Relaxed structures from a DFT study of interstitial Hf at the 30° Shockley partial in Si (Fd-3m)

They can include metastable forms and reference structures, such as a clean host or a free molecule. Learned potentials proposed many of the starting structures, and made any amorphous part.

The defect in the dipole's cell (HfSi576, charge +1, net moment 1 μB), relaxed in r2SCAN:
577
Lattice="20.5541 -18.8822 0.9265 19.5229 18.8822 -0.7957 0 0 15.3992" pbc="T T T"
Si 11.992 9.03 -0.322
Si 27.568 9.82 -0.264
Si 16.5 5.889 -0.152
Si 25.382 6.668 -0.17
Si 25.363 9.017 -0.182
Si 14.232 9.81 -0.21
Si 14.261 12.179 -0.195
Si 16.549 3.533 -0.083
Si 23.223 3.53 -0.063
Si 23.172 5.882 -0.121
Si 18.725 6.667 -0.121
Si 18.708 9.024 -0.139
Si 20.932 9.805 -0.133
Si 20.942 12.162 -0.106
Si 23.162 12.947 -0.131
Si 16.506 12.955 -0.12
Si 23.198 15.304 -0.065
Si 21.015 2.741 -0.041
Si 16.593 15.313 -0.032
Si 18.827 16.109 -0.01
Si 12.379 -0.411 0.141
Si 18.91 -0.397 0.085
Si 14.55 0.39 0.07
Si 21.115 0.388 0.069
Si 12.42 -2.778 0.266
Si 25.717 -2.74 0.284
Si 28.071 -6.675 0.408
Si 10.287 -6.036 0.436
Si 10.283 -3.727 0.436
Si 30.316 -5.889 0.504
Si 30.247 -3.52 0.483
Si 8.049 -6.73 0.555
Si 5.88 -2.774 0.671
Si 32.587 -2.708 0.795
Si 5.956 -0.393 0.848
Si 3.792 0.41 0.938
Si 39.565 -0.405 1.064
Si 37.379 0.412 1.115
Si 4.067 2.764 1.161
Si 6.335 3.529 1.243
Si 32.783 -0.333 1.254
Si 6.376 5.893 1.319
Si 33.107 3.641 1.451
Si 33.129 5.972 1.488
Si 8.625 6.644 1.518
Si 28.701 6.708 1.608
Si 28.688 9.049 1.631
Si 10.874 9.828 1.58
Si 9.188 -0.625 1.716
Si 10.95 2.694 1.681
Si 30.903 2.885 1.657
Si 13.136 5.88 1.679
Si 26.503 5.894 1.744
Si 15.358 9.031 1.73
Si 13.174 3.517 1.762
Si 26.543 3.541 1.801
Si 19.842 5.881 1.813
Si 15.367 6.668 1.757
Si 22.059 6.663 1.805
Si 22.039 9.016 1.789
Si 17.591 9.809 1.782
Si 24.255 9.797 1.752
Si 24.256 12.146 1.776
Si 17.61 12.168 1.808
Si 19.841 12.952 1.828
Si 17.678 2.744 1.865
Si 24.343 2.745 1.864
Si 19.894 3.527 1.873
Si 19.903 15.308 1.905
Si 22.125 16.106 1.887
Si 15.594 -0.399 2.044
Si 22.248 -0.4 1.997
Si 28.811 -0.373 1.976
Si 11.247 0.368 2.038
Si 17.799 0.392 2.008
Si 24.446 0.392 1.974
Si 17.977 -16.103 2.096
Si 20.201 -15.312 2.078
Si 20.161 -3.536 2.119
Si 15.72 -2.753 2.13
Si 22.374 -2.752 2.13
Si 20.243 -12.956 2.15
Si 22.473 -12.176 2.168
Si 15.823 -12.148 2.205
Si 15.82 -9.801 2.231
Si 22.484 -9.817 2.198
Si 18.036 -9.022 2.193
Si 24.716 -9.041 2.246
Si 18.01 -6.67 2.181
Si 24.7 -6.68 2.226
Si 13.567 -5.905 2.243
Si 20.226 -5.889 2.173
Si 13.523 -3.552 2.193
Si 26.883 -3.532 2.231
Si 11.386 -9.066 2.348
Si 26.932 -5.895 2.306
Si 9.17 -2.884 2.328
Si 29.101 -2.696 2.33
Si 30.867 0.631 2.28
Si 29.196 -9.857 2.403
Si 11.373 -6.728 2.371
Si 31.447 -6.674 2.469
Si 6.944 -5.959 2.5
Si 6.963 -3.62 2.546
Si 33.692 -5.906 2.638
Si 33.747 -3.537 2.719
Si 7.26 0.365 2.696
Si 36.02 -2.762 2.802
Si 2.726 -0.407 2.857
Si 0.538 0.403 2.907
Si 36.287 -0.408 3.019
Si 34.123 0.4 3.112
Si 7.48 2.705 3.151
Si 34.201 2.781 3.309
Si 32.022 6.73 3.432
Si 9.749 3.432 3.537
Si 9.753 5.823 3.478
Si 29.785 6.029 3.549
Si 11.993 9.026 3.533
Si 29.787 3.722 3.551
Si 11.988 6.646 3.578
Si 14.229 9.816 3.64
Si 27.583 9.806 3.585
Si 14.317 2.737 3.73
Si 27.65 2.77 3.728
Si 16.495 5.883 3.698
Si 23.181 5.884 3.728
Si 18.721 6.665 3.729
Si 25.392 6.673 3.677
Si 18.708 9.022 3.71
Si 25.369 9.022 3.667
Si 20.933 9.805 3.716
Si 14.253 12.189 3.659
Si 20.949 12.162 3.741
Si 23.171 12.948 3.717
Si 16.496 12.956 3.732
Si 21.022 2.744 3.809
Si 16.543 3.526 3.769
Si 23.23 3.531 3.786
Si 16.546 15.315 3.81
Si 23.224 15.306 3.781
Si 18.79 16.109 3.832
Si 18.945 -0.394 3.929
Si 25.515 -0.399 3.934
Si 21.146 0.392 3.916
Si 27.687 0.404 3.875
Si 21.284 -16.111 3.995
Si 16.888 -15.305 4.042
Si 23.524 -15.32 4.021
Si 19.043 -2.747 4.032
Si 12.226 -0.428 4.049
Si 14.439 0.387 3.952
Si 23.577 -12.961 4.095
Si 16.918 -12.949 4.11
Si 19.139 -12.168 4.084
Si 19.143 -9.812 4.115
Si 21.366 -9.032 4.119
Si 21.343 -6.676 4.105
Si 16.898 -5.889 4.107
Si 23.568 -5.898 4.135
Si 16.838 -3.537 4.055
Si 23.509 -3.543 4.071
Si 12.413 -2.774 4.124
Si 25.727 -2.746 4.115
Si 25.819 -12.188 4.161
Si 12.505 -9.824 4.249
Si 25.84 -9.821 4.184
Si 14.711 -9.024 4.166
Si 14.689 -6.676 4.157
Si 28.081 -9.044 4.3
Si 28.085 -6.664 4.255
Si 10.244 -5.915 4.293
Si 30.323 -5.846 4.349
Si 10.223 -3.554 4.3
Si 30.334 -3.458 4.297
Si 8.046 -6.729 4.407
Si 5.925 -2.794 4.515
Si 32.617 -2.724 4.633
Si 6.139 -0.432 4.635
Si 3.934 0.392 4.741
Si 30.927 0.617 4.735
Si 39.498 -0.405 4.945
Si 32.984 -0.397 5.004
Si 37.306 0.403 5.005
Si 4.089 2.756 5.001
Si 6.35 3.519 5.076
Si 6.386 5.888 5.16
Si 33.133 3.62 5.257
Si 33.14 5.958 5.325
Si 30.933 2.871 5.379
Si 8.631 6.645 5.363
Si 10.872 9.839 5.427
Si 10.922 2.68 5.546
Si 13.127 5.868 5.534
Si 28.695 6.723 5.512
Si 28.687 9.059 5.509
Si 13.158 3.501 5.618
Si 26.499 5.9 5.602
Si 15.36 6.66 5.605
Si 15.357 9.023 5.574
Si 22.039 9.015 5.638
Si 17.59 9.804 5.629
Si 24.255 9.794 5.604
Si 24.251 12.142 5.631
Si 28.985 -0.357 5.72
Si 17.683 2.747 5.713
Si 24.342 2.747 5.72
Si 19.899 3.529 5.723
Si 26.539 3.548 5.651
Si 19.845 5.883 5.662
Si 22.062 6.663 5.653
Si 17.614 12.164 5.652
Si 19.844 12.951 5.672
Si 19.899 15.308 5.736
Si 22.127 16.107 5.72
Si 17.825 0.395 5.835
Si 17.959 -16.111 5.95
Si 20.188 -15.315 5.932
Si 15.63 -0.398 5.853
Si 22.242 -0.4 5.868
Si 24.438 0.395 5.853
Si 20.237 -12.958 6.002
Si 22.467 -12.172 6.02
Si 15.827 -12.149 6.05
Si 22.484 -9.814 6.048
Si 18.036 -9.022 6.044
Si 18.009 -6.67 6.035
Si 20.225 -5.889 6.024
Si 13.529 -3.554 6.043
Si 20.162 -3.536 5.967
Si 15.724 -2.752 5.973
Si 22.375 -2.753 5.974
Si 11.089 0.348 5.988
Si 15.821 -9.801 6.08
Si 24.717 -9.035 6.096
Si 24.707 -6.672 6.073
Si 13.573 -5.906 6.087
Si 26.941 -5.882 6.149
Si 26.902 -3.515 6.066
Si 29.137 -2.692 6.14
Si 11.384 -9.062 6.178
Si 11.376 -6.727 6.175
Si 29.199 -9.855 6.251
Si 31.441 -6.66 6.315
Si 9.145 -2.875 6.307
Si 6.938 -5.964 6.356
Si 6.946 -3.626 6.427
Si 33.688 -5.902 6.504
Si 33.735 -3.534 6.566
Si 2.787 -0.406 6.649
Si 35.998 -2.763 6.67
Si 0.597 0.401 6.708
Si 7.093 0.394 6.651
Si 36.173 -0.4 6.916
Si 9.142 -0.622 6.962
Si 33.973 0.428 7.004
Si 7.45 2.724 7.021
Si 34.168 2.79 7.161
Si 9.745 5.829 7.331
Si 32.029 6.722 7.272
Si 9.733 3.441 7.393
Si 29.85 3.549 7.383
Si 29.832 5.909 7.39
Si 11.983 6.649 7.428
Si 11.99 9.029 7.379
Si 27.568 9.821 7.441
Si 16.499 5.891 7.547
Si 25.385 6.667 7.534
Si 25.364 9.016 7.521
Si 14.233 9.8 7.487
Si 14.265 12.164 7.496
Si 14.33 2.737 7.576
Si 27.661 2.767 7.568
Si 16.549 3.534 7.617
Si 23.229 3.53 7.639
Si 23.174 5.882 7.582
Si 18.725 6.669 7.579
Si 18.707 9.026 7.561
Si 20.931 9.806 7.567
Si 20.94 12.163 7.593
Si 16.505 12.949 7.578
Si 23.16 12.948 7.568
Si 16.573 15.308 7.646
Si 23.195 15.304 7.633
Si 25.635 -0.394 7.749
Si 27.848 0.422 7.66
Si 21.02 2.741 7.661
Si 18.813 16.107 7.676
Si 21.296 -16.113 7.834
Si 12.377 -0.41 7.842
Si 18.919 -0.395 7.791
Si 14.548 0.39 7.771
Si 21.127 0.389 7.778
Si 16.869 -15.311 7.894
Si 23.535 -15.323 7.859
Si 23.582 -12.963 7.938
Si 19.134 -12.17 7.935
Si 16.834 -3.535 7.906
Si 23.513 -3.537 7.911
Si 19.04 -2.748 7.881
Si 25.733 -2.745 7.946
Si 16.911 -12.954 7.961
Si 25.824 -12.194 8.005
Si 19.143 -9.813 7.964
Si 25.842 -9.825 8.03
Si 14.706 -9.029 8.015
Si 21.367 -9.031 7.969
Si 14.68 -6.68 8.01
Si 21.349 -6.674 7.954
Si 16.89 -5.888 7.958
Si 23.574 -5.894 7.981
Si 12.42 -2.777 7.968
Si 12.492 -9.815 8.096
Si 28.08 -9.043 8.148
Si 28.081 -6.663 8.102
Si 10.287 -6.034 8.138
Si 10.283 -3.726 8.139
Si 30.305 -3.451 8.143
Si 30.316 -5.84 8.2
Si 8.048 -6.729 8.258
Si 5.878 -2.775 8.37
Si 32.58 -2.719 8.473
Si 5.953 -0.393 8.547
Si 3.789 0.409 8.637
Si 39.575 -0.408 8.754
Si 37.393 0.404 8.792
Si 32.842 -0.386 8.923
Si 4.066 2.764 8.861
Si 6.334 3.529 8.942
Si 6.376 5.894 9.018
Si 33.12 3.617 9.126
Si 33.136 5.955 9.177
Si 8.625 6.647 9.218
Si 30.916 2.873 9.348
Si 28.705 6.71 9.318
Si 28.69 9.05 9.337
Si 10.871 9.839 9.277
Si 9.185 -0.624 9.417
Si 10.95 2.694 9.381
Si 13.136 5.88 9.379
Si 26.51 5.891 9.448
Si 15.358 9.03 9.43
Si 13.173 3.517 9.463
Si 26.556 3.536 9.505
Si 19.842 5.882 9.513
Si 15.367 6.668 9.457
Si 22.059 6.664 9.505
Si 22.038 9.017 9.489
Si 17.59 9.81 9.482
Si 24.254 9.797 9.453
Si 24.255 12.146 9.476
Si 17.609 12.17 9.509
Si 19.839 12.953 9.527
Si 17.678 2.746 9.565
Si 24.356 2.745 9.564
Si 19.896 3.528 9.573
Si 19.892 15.31 9.598
Si 22.117 16.107 9.582
Si 15.594 -0.399 9.744
Si 22.29 -0.397 9.696
Si 28.849 -0.375 9.663
Si 11.245 0.369 9.738
Si 17.799 0.393 9.708
Si 24.505 0.395 9.67
Si 17.977 -16.11 9.786
Si 20.2 -15.315 9.773
Si 20.242 -12.958 9.848
Si 20.167 -3.533 9.813
Si 15.721 -2.752 9.83
Si 22.382 -2.751 9.816
Si 15.825 -12.151 9.901
Si 22.472 -12.177 9.866
Si 15.821 -9.803 9.929
Si 22.483 -9.818 9.896
Si 18.037 -9.022 9.892
Si 24.715 -9.041 9.943
Si 18.012 -6.67 9.88
Si 24.701 -6.68 9.921
Si 13.568 -5.904 9.944
Si 20.229 -5.887 9.87
Si 13.524 -3.551 9.894
Si 26.871 -3.532 9.902
Si 30.933 0.602 9.906
Si 26.932 -5.893 9.999
Si 9.168 -2.884 10.029
Si 29.079 -2.706 9.987
Si 29.196 -9.853 10.101
Si 11.387 -9.065 10.05
Si 11.374 -6.727 10.072
Si 31.441 -6.659 10.161
Si 6.942 -5.958 10.201
Si 6.961 -3.619 10.246
Si 33.703 -5.94 10.339
Si 33.789 -3.581 10.316
Si 7.256 0.365 10.396
Si 36.042 -2.771 10.509
Si 2.721 -0.406 10.558
Si 0.532 0.402 10.607
Si 36.339 -0.418 10.711
Si 34.192 0.412 10.721
Si 7.478 2.706 10.85
Si 34.218 2.786 10.996
Si 32.032 6.718 11.124
Si 9.748 3.433 11.236
Si 9.752 5.824 11.176
Si 11.992 9.028 11.227
Si 29.807 3.699 11.252
Si 29.798 6.012 11.25
Si 11.987 6.648 11.276
Si 14.23 9.811 11.343
Si 27.582 9.807 11.287
Si 14.317 2.737 11.429
Si 27.667 2.764 11.437
Si 16.494 5.884 11.399
Si 23.182 5.882 11.427
Si 18.72 6.666 11.429
Si 25.393 6.671 11.377
Si 18.707 9.023 11.41
Si 25.369 9.021 11.367
Si 20.931 9.807 11.416
Si 14.258 12.182 11.364
Si 20.947 12.164 11.441
Si 23.169 12.95 11.416
Si 16.499 12.955 11.439
Si 21.025 2.743 11.506
Si 16.542 3.527 11.468
Si 23.234 3.528 11.483
Si 16.556 15.315 11.523
Si 23.218 15.307 11.478
Si 18.796 16.109 11.538
Si 18.953 -0.394 11.623
Si 21.157 0.391 11.606
Si 27.78 0.396 11.604
Si 21.28 -16.113 11.693
Si 16.9 -15.301 11.734
Si 23.522 -15.321 11.719
Si 19.049 -2.748 11.729
Si 12.225 -0.428 11.748
Si 25.575 -0.385 11.65
Si 14.437 0.387 11.651
Si 23.575 -12.962 11.794
Si 16.923 -12.947 11.808
Si 19.142 -12.166 11.783
Si 19.144 -9.81 11.813
Si 21.368 -9.031 11.818
Si 21.345 -6.674 11.804
Si 16.9 -5.89 11.806
Si 23.571 -5.897 11.831
Si 16.843 -3.538 11.754
Si 23.501 -3.54 11.764
Si 12.413 -2.774 11.824
Si 25.714 -2.737 11.782
Si 25.817 -12.19 11.86
Si 12.509 -9.833 11.945
Si 25.838 -9.823 11.882
Si 14.713 -9.027 11.864
Si 14.69 -6.678 11.856
Si 28.085 -6.664 11.948
Si 30.274 -3.457 11.94
Si 28.076 -9.044 11.998
Si 10.243 -5.915 11.993
Si 10.223 -3.554 12
Si 8.046 -6.728 12.108
Si 30.318 -5.837 12.05
Si 5.92 -2.793 12.213
Si 32.768 -2.829 12.253
Si 6.135 -0.431 12.335
Si 31.007 0.569 12.335
Si 3.929 0.392 12.442
Si 39.499 -0.404 12.654
Si 33.191 -0.273 12.699
Si 37.308 0.411 12.713
Si 4.086 2.756 12.7
Si 6.348 3.519 12.776
Si 6.385 5.888 12.859
Si 33.139 3.601 12.956
Si 33.14 5.944 13.022
Si 30.943 2.815 13.077
Si 8.631 6.645 13.062
Si 10.873 9.839 13.124
Si 10.922 2.68 13.245
Si 13.126 5.869 13.232
Si 28.699 6.713 13.208
Si 28.689 9.052 13.206
Si 13.158 3.501 13.316
Si 26.501 5.895 13.301
Si 15.36 6.661 13.307
Si 15.357 9.024 13.279
Si 22.038 9.015 13.337
Si 17.59 9.804 13.331
Si 24.253 9.795 13.302
Si 24.251 12.143 13.33
Si 17.683 2.746 13.411
Si 24.341 2.746 13.42
Si 19.899 3.528 13.419
Si 26.539 3.541 13.351
Si 19.844 5.882 13.36
Si 22.061 6.663 13.35
Si 17.616 12.164 13.357
Si 19.845 12.952 13.374
Si 19.903 15.309 13.442
Si 22.129 16.108 13.422
Si 15.63 -0.399 13.548
Si 29.038 -0.346 13.55
Si 17.825 0.394 13.528
Si 24.438 0.394 13.546
Si 20.19 -15.313 13.633
Si 22.242 -0.401 13.56
Si 17.96 -16.102 13.65
Si 20.238 -12.955 13.702
Si 15.827 -12.154 13.748
Si 22.467 -12.173 13.719
Si 22.482 -9.814 13.747
Si 18.036 -9.024 13.744
Si 18.009 -6.671 13.734
Si 20.226 -5.89 13.723
Si 13.53 -3.555 13.741
Si 20.165 -3.536 13.668
Si 15.726 -2.753 13.671
Si 22.379 -2.752 13.676
Si 11.09 0.349 13.687
Si 15.82 -9.805 13.779
Si 24.716 -9.04 13.795
Si 24.7 -6.677 13.773
Si 13.573 -5.908 13.785
Si 26.938 -5.899 13.848
Si 26.797 -3.534 13.763
Si 29.029 -2.822 13.821
Si 29.198 -9.854 13.948
Si 11.386 -9.068 13.874
Si 11.377 -6.731 13.872
Hf 31.379 -1.671 13.93
Si 31.444 -6.66 14.004
Si 9.143 -2.874 14.006
Si 6.937 -5.962 14.055
Si 6.944 -3.624 14.125
Si 33.688 -5.903 14.204
Si 33.814 -3.538 14.272
Si 7.094 0.394 14.35
Si 36.039 -2.744 14.4
Si 2.784 -0.405 14.353
Si 0.593 0.402 14.417
Si 36.171 -0.382 14.634
Si 9.143 -0.622 14.661
Si 7.45 2.724 14.72
Si 33.99 0.521 14.764
Si 34.185 2.862 14.896
Si 9.745 5.83 15.03
Si 32.027 6.712 14.969
Si 9.733 3.442 15.092
Si 29.845 3.519 15.077
Si 29.831 5.888 15.084
Si 11.984 6.649 15.127
Si 14.33 2.737 15.275
Si 27.649 2.754 15.271
Si 27.776 0.405 15.402
Si 21.294 -16.112 15.537
Si 25.576 -0.396 15.468
Si 16.89 -15.285 15.601
Si 23.533 -15.323 15.56
Si 23.581 -12.964 15.638
Si 19.141 -12.16 15.636
Si 16.833 -3.537 15.606
Si 23.501 -3.54 15.625
Si 19.04 -2.75 15.582
Si 16.921 -12.935 15.663
Si 25.823 -12.197 15.705
Si 19.147 -9.806 15.665
Si 25.838 -9.83 15.731
Si 14.704 -9.034 15.714
Si 21.37 -9.028 15.67
Si 14.678 -6.683 15.708
Si 21.347 -6.673 15.654
Si 16.888 -5.891 15.658
Si 23.572 -5.895 15.685
Si 12.49 -9.822 15.793
Si 28.076 -9.054 15.848
